Calculated properties

Ta₆V₂Pd (Immm) was studied in r2SCAN+SOC, where its D(E) averaged from about 0.2 eV below to about 0.2 eV above E_F equals 0.851 states/eV per atom.
Within HSEsol, IrCo₄Al₅ (P4/mmm) is found to have a calculated E_g of 0.00 eV.